Simulation summary

With r²SCAN on HSE06 geometries, we obtain for substitutional Ta on the Hf site next to substitutional Y on the Hf site in m-HfO2 (charge -1, spin 1/2, about C1 symmetry, nucleus: Y with 7 O at 2.17 to 2.36 Å, part of the defect, 3.31 Å from the atom with the most spin) a net spin within the atom's Voronoi cell of 0.001 electrons.
With r²SCAN on HSE06 geometries, we obtain for Hf on La's site next to a vacancy of O in hexagonal La2O3 (P-3m1) (charge 0, spin 1/2, on the O site with 4 La at a mean 2.39 Å, about Cs symmetry, nucleus: La with 6 O at 2.37 to 2.79 Å, with the most spin, mean of 2 alike) (remark: this charge is never the stable one) a net spin within the atom's Voronoi cell of 0.137 electrons.
Calculations on substitutional Sc on the Zr site next to substitutional Ta on the Zr site in monoclinic ZrO2 (charge -1, spin 1/2, about C1 symmetry, nucleus: Zr with 7 O at 2.05 to 2.28 Å, 3.45 Å from the atom with the most spin) with r²SCAN on HSE06 geometries yield a net spin within the atom's Voronoi cell of 0.017 electrons.
Calculations on substitutional Al on the Hf site next to substitutional Ti on the Hf site in ordered Hf0.5Zr0.5O2 (Pc, no. 7) (polar orthorhombic phase, Hf and Zr in alternate (001) planes, charge -2, spin 1/2, about C1 symmetry, nucleus: Zr with 7 O at 2.05 to 2.24 Å, 3.39 Å from the atom with the most spin) with DD-PBE0 on HSE06 geometries yield a net spin within the atom's Voronoi cell of 0.003 electrons.